{"formula": "TlPbRu2O7", "sg": "Imma, #74", "xc": "r2SCAN", "volume per atom [A^3/atom]": 12.4}